Calculated properties

[r2SCAN] Cu4HfSi8Ti2Zr (space group No. 107): formation energy per atom = -0.46 eV per atom